Calculated properties

crystal & space group & case & theory & remark & result \\
\hline
AlCuPt2W2 & P21/m, no. 11 & - & BLYP & - & N(E) within ~0.4 eV of EF 0.538 states/eV per atom \\
Co2Fe3Ni6Pt & Pm, no. 6 & - & DFT (LDA) & - & N(E) within ~0.4 eV of EF 1.234 states/eV per atom; spin polarization near EF -29.20 %; maximum local spin moment 2.584 Bohr magnetons \\
Cr4InTe8 & F-43m, no. 216 & tetrahedral spin order & WC & - & N(E) within ~0.4 eV of EF 0.433 states/eV per atom; maximum local spin moment 2.748 Bohr magnetons; energy relative to the ferromagnetically initialized state 74.50 meV per Cr atom \\
Ag5Al4 & P63/mcm, no. 193 & - & SCAN+rVV10 & - & N(E) within ~0.4 eV of EF 0.289 states/eV per atom \\
CuNi6Ti5 & Immm, no. 71 & - & DFT-HSE06 & - & N(E) within ~0.4 eV of EF 0.566 states/eV per atom \\
Au4Ge4La3Y & C2/m, no. 12 & - & BLYP & - & N(E) within ~0.4 eV of EF 0.476 states/eV per atom \\
C12H8N2Te4 & P-1 & at 2 GPa & HSE06+D3(BJ) & - & N(E) within ~0.4 eV of EF 0.069 states/eV per atom \\
Ag3Al3Ba2SrY3 & Imm2, no. 44 & using the Ba2SrY3Ag3In3 cell parameters & r2SCAN+SOC & - & N(E) within ~0.4 eV of EF 0.686 states/eV per atom \\
C14 Laves phase Cr2Ti & - & (0001) biaxial strain, ε = -3% & r2SCAN+rVV10 & - & N(E) within ~0.4 eV of EF 0.715 states/eV per atom; strain energy per atom 25.29 meV/atom; average of the two in-plane principal stresses (tension taken as positive) -10.02 GPa \\
S2Sc3Te & P-3m1, no. 164 & - & TM & - & N(E) within ~0.4 eV of EF 0.584 states/eV per atom \\
C3TaTi3 & Cmcm, no. 63 & - & r2SCAN+SOC & - & N(E) within ~0.4 eV of EF 0.347 states/eV per atom \\
Fe2InSi & P4/mmm, no. 123 & FM state & vdW-DF-cx & - & N(E) within ~0.4 eV of EF 0.982 states/eV per atom; spin polarization near EF -37.72 %; maximum local spin moment 0.692 Bohr magnetons \\
Ni9Sn2Zn & P4/mmm, no. 123 & - & MS1 & - & N(E) within ~0.4 eV of EF 0.571 states/eV per atom; spin polarization near EF -40.24 %; maximum local spin moment 0.582 Bohr magnetons \\
Mn5FeC2 & Pmn21 & at 4 GPa & DFT-PBEsol & - & N(E) within ~0.4 eV of EF 1.130 states/eV per atom \\
Mo5TaTi2 & P42/mmc, no. 131 & - & OFR2 & - & N(E) within ~0.4 eV of EF 1.082 states/eV per atom \\
AlNi3U2 & P63/mmc, no. 194 & - & DFT-r2SCAN & - & N(E) within ~0.4 eV of EF 1.142 states/eV per atom; spin polarization near EF 14.51 %; maximum local spin moment 1.283 Bohr magnetons \\
Sc2Cu11AuIn2 & I4/mmm & - & DFT-PBEsol & - & N(E) within ~0.4 eV of EF 0.415 states/eV per atom \\
As2Ba2MnO2Zn2 & I4/mmm, no. 139 & FM state & DFT-PBEsol & - & N(E) within ~0.4 eV of EF 0.289 states/eV per atom; spin polarization near EF -67.41 %; maximum local spin moment 4.108 Bohr magnetons \\
BiSb3Y4 & Fmmm, no. 69 & - & DFT-r2SCAN & - & N(E) within ~0.4 eV of EF 0.110 states/eV per atom \\
Mn5Ni & P63/mmc, no. 194 & - & BLYP & - & N(E) within ~0.4 eV of EF 1.280 states/eV per atom; spin polarization near EF 10.54 %; maximum local spin moment 2.495 Bohr magnetons \\
C2Hf3NbSi2 & P3m1, no. 156 & - & revTPSS & - & N(E) within ~0.4 eV of EF 0.380 states/eV per atom \\
TlSe-type GaInSe2 & - & initial space group I4cm & DFT-r2SCAN & - & N(E) within ~0.4 eV of EF 0.123 states/eV per atom; energy relative to the I4/mcm phase -46.94 meV/atom \\
NbTa & P4/mmm, no. 123 & - & MS1 & - & N(E) within ~0.4 eV of EF 1.367 states/eV per atom; energy relative to the ordered Fd-3m structure 0.556 meV/atom \\
Cu4In3Ni4Pd & P3m1, no. 156 & at a pressure of 3 GPa & BLYP & - & N(E) within ~0.4 eV of EF 0.502 states/eV per atom \\
Mo2S3Ta2Te5 & P3m1, no. 156 & - & rVV10 & - & N(E) within ~0.4 eV of EF 0.482 states/eV per atom; spin polarization near EF -2.43 %; maximum local spin moment 0.203 Bohr magnetons \\
Ge2O12Y5 & C2/m, no. 12 & under uniaxial strain of -3.6% in the [100] direction & DFT-r2SCAN & - & N(E) within ~0.4 eV of EF 0.674 states/eV per atom; strain energy per atom 11.52 meV/atom; uniaxial stress (tension positive) -7.848 GPa \\
AlC2Cr2Ti & P63/mmc, no. 194 & - & AM05 & - & N(E) within ~0.4 eV of EF 0.700 states/eV per atom; spin polarization near EF 11.76 %; maximum local spin moment 0.647 Bohr magnetons \\
HfZr3STe7 & P3m1 & at 3 GPa & r2SCAN+D3(BJ) & - & N(E) within ~0.4 eV of EF 0.279 states/eV per atom \\
Mn3P & I-4 & +1.6% uniaxial strain along [001] & DFT-PBEsol & doubtful & N(E) within ~0.4 eV of EF 1.171 states/eV per atom; maximum local spin moment 0.729 Bohr magnetons; strain energy per atom 2.930 meV/atom \\
Nb10Pb7 & P-31m, no. 162 & (0001) biaxial strain, ε = -0.8% & DFT-HSE06 & - & N(E) within ~0.4 eV of EF 0.479 states/eV per atom; strain energy per atom 1.870 meV/atom; average of the two in-plane principal stresses (tension taken as positive) -1.783 GPa \\
Ni2Si3V & Ibam, no. 72 & - & DFT-PBEsol & - & N(E) within ~0.4 eV of EF 0.562 states/eV per atom; energy relative to the ordered P-4m2 structure 80.53 meV/atom \\
PbYZn & P63/mmc, no. 194 & - & DFT-PBEsol & - & N(E) within ~0.4 eV of EF 0.203 states/eV per atom; Voigt–Reuss–Hill shear modulus 42.75 GPa; polycrystalline Young's modulus (Hill) 105.4 GPa; C11 130.8 GPa; C12 47.03 GPa; C13 43.62 GPa \\